{"formula": "VLaS4", "sg": "P1, #1", "xc": "r²SCAN+rVV10", "cell volume per atom [Å³/atom]": 20.7}
{"formula": "Co3TiB2", "sg": "P6/mmm, #191", "xc": "DFT (r2SCAN)", "cell volume per atom [Å³/atom]": 9.6}